Computed values

crystal	system	method	remark	result
a-Al2O3 surface covered with fluorine at 7.2 atoms/nm²	methoxo(methyl)bis(methylcyclopentadienyl)hafnium adsorbed, supercell area 2.22 nm², p_gas = 10 Pa	transition-state theory on r²SCAN+rVV10	not checked against measurements; one patch of a glass that a learned potential made; the slab has a lower form	log₁₀ of the equilibrium fractional surface coverage of the undissociated molecule at 250 °C, reactions excluded 0.0
bare Co(0001)	reaction [C4H9O3P]H* + Ru(EtCp)2 → [C4H9O3P]Ru(EtCp)* + EtCpH (Ru(EtCp)2 = bis(ethylcyclopentadienyl)ruthenium) at a full inhibitor layer of butylphosphonic acid (bound by BuPO3H2 → PC4H10O3* + ½ H2; 5.4 per nm²), 1.47 nm² cell	optB88-vdW//r²SCAN+rVV10	not checked against measurements; from a constrained structure, not a true saddle	transition-state level, with the zero of energy at the separated reactants 7.32 eV; barrier height measured from the adsorbed state 7.98 eV
AlN(0001), with NH2 on three in four of the top Al atoms and NH3 on the rest, carrying the product of Mo(C6H6)2 → Mo(C6H6)* + C6H6	H2 adsorbed, 1.00 nm² cell	optB88-vdW//r²SCAN+rVV10	not checked against measurements; the polar slab has an unscreened field; the precursor's own reaction is doubtful	adsorption energy of the intact molecule, negative when bound -0.08 eV
amorphous HfO2 film surface with an areal OH density of 6.7/nm²	diethylzinc adsorbed on a full inhibitor layer of butanethiol (bound by BuSH + OH* → C4H9S* + H2O; 3.3 per nm²), supercell area 1.19 nm², p_gas = 10 Pa	transition-state theory on r²SCAN+rVV10	not checked against measurements; one patch of a glass that a learned potential made; with estimated vibrations	log₁₀ of the equilibrium fractional surface coverage of the undissociated molecule at 250 °C, reactions excluded -7.6